DFT results

r²SCAN on HSE06 geometries gives the Ge_Ga–Mn_Ga complex in GaN (charge 0, spin 5/2, about C1 symmetry, nucleus: Ga with 4 N at 1.91 to 1.96 Å, 3.17 Å from the atom with the most spin) a CQ(⁶⁹Ga) of -11.0 MHz and a site spin magnetisation (Voronoi-cell integration) of 0.011 electrons.